At the LAK + Landauer transport level, Cu solute at the fcc Ir Σ7 (321)[-111] STGB (Ir-site substitution, solute areal density 3.62 nm⁻²) (remark: the same calculation in r2SCAN missed its lab check on pure metals' clean boundaries; may not be converged) shows a specific resistance added to the clean boundary's of 0.165 fΩ m², a specific resistance of 0.982 fΩ m², a mean electron reflection probability of 66.0 % and a Landauer conductance per area of 0.6720 ×10¹⁵ S/m². At the r2SCAN level, In-doped ZnTe (F-43m, 2.8×10²⁰ cm⁻³, 1.56% of Zn sites substituted) (neutral dopants in a periodic supercell, lattice constants fixed at the undoped r2SCAN+rVV10 values, without SOC) (remark: not checked against measurements; its carriers are neither clearly free nor bound) shows a computed mean energy of the majority-spin In s level in the gap (above the valence band edge) of 1.76 eV, a computed bottom of the majority-spin In s level in the gap (above the valence band edge) of 1.52 eV, a computed top of the majority-spin In s level in the gap (above the valence band edge) of 1.82 eV, a filling of the majority-spin In s level in the gap of 94 % and a share on In of the majority-spin In s level in the gap of 35 %.